trigonal PtAgCuAl₅ intermetallic (P3m1, trigonal) was studied in WC (remark: doubtful: it includes the strain energy of another functional's geometry), where its formation energy equals -0.33 eV per atom. Within r2SCAN meta-GGA, K3Ca2F7 (I4/mmm) is found to have a formation energy of -3.57 eV per atom. Within PET-OMat-S (machine-learned potential), trigonal titanium nickel silicide TiNi₂Si₆ (P3̄m1, trigonal) is found to have a formation energy of -0.34 eV per atom. NaInAs (C2/m) was studied in DFT-LDA (remark: doubtful: it includes the strain energy of another functional's geometry), where its formation energy equals -0.33 eV per atom. Within DFT (PBEsol), cubic barium iridium platinum oxide Ba₂IrPtO₆ (Fm3̄m, cubic) (remark: doubtful) is found to have a formation energy of -1.52 eV per atom. Sr2Pb3O8 (C2/m) was studied in MACE-MPA-0 (machine-learned potential), where its formation energy equals -1.73 eV per atom. Within HSE06 hybrid DFT, cubic Cu₃IrZn₈ intermetallic (Pm3̄m, cubic) is found to have a formation energy of 0.07 eV per atom. tetragonal Ti₇Pb intermetallic (I4/mmm, tetragonal) was studied in PET-MAD-S 1.6 (machine-learned potential), where its formation energy equals -0.04 eV per atom.